Calculated properties

crystal; system; theory; remark; O K-edge absorption onset shift relative to the same atom without the defect [eV]; O K-edge NEXAFS centroid shift referenced to the same atom without the defect [eV]
amorphous InGaZnO4 of low density (5.53 g/cm³); "O atom (neighbours Zn at 1.86 Å (which has 3 O), In at 2.03 Å (4 O), In at 2.19 Å (6 O); 2.82 Å from the defect) at an O vacancy (charge +2; the missing O was bonded to 2 In and 1 Ga; nearest metals In at 2.4 Å, In at 2.5 Å, Ga at 2.9 Å, Ga at 3.0 Å and Zn at 3.1 Å)"; r²SCAN with half a core hole; "such values missed their lab check; a learned potential made the glass"; -0.96; -0.10